[DFT-PBE] titanium oxyfluoride (space group P3121, No. 152): formation energy per atom = -3.30 eV per atom
[DFT-r2SCAN] NaAu3 (space group R-3m): formation energy per atom = -0.29 eV per atom
[DFT-r2SCAN] zinc manganese sulfide ZnMnS2 (space group P3m1, No. 156): formation energy per atom = -1.04 eV per atom
[DFT-r2SCAN] iron nitride Fe6N (space group C2/m, No. 12): formation energy per atom = -0.02 eV per atom